Computed values

Compound; System; Method; Remark; Result
tetragonal P4mm KNbO3(001) ferroelectric capacitor with Fe(001) electrodes under short-circuit boundary conditions; ferroelectric thickness 17 cation layers, KO terminal planes, bcc iron contacts strained to match the film, ideally abrupt interfaces, one domain; r2SCAN+rVV10; "not checked against measurements; carriers spilled into the film in r2SCAN+rVV10, so barriers and fields reflect a pinned band edge, not the interface"; out-of-plane polarization in the film's middle as a share of the bulk's 63 %
InSb (110) surface, otherwise clean; reaction H* + H* → H2(g) (recombinative desorption) at two bonded surface atoms (In-H and Sb-H), surface cell area 1.80 nm²; transition-state theory on RPBE//r2SCAN+rVV10; r2SCAN+rVV10 missed its lab check on barriers; "log10 of the rate constant of crossing the barrier in s⁻¹ (300 °C) 4.6; log10 of the rate constant of crossing the barrier in s⁻¹ (400 °C) 5.8; log10 of the rate constant of crossing the barrier in s⁻¹ (500 °C) 6.8"